DFT results

We ran HSE06+D3(BJ) on C6H4Br2O2S (Pc) and found that its calculated bandgap is 4.07 eV.

When C12H12S4 (P2_1/c) is calculated with LDA, the calculated bandgap is 1.32 eV.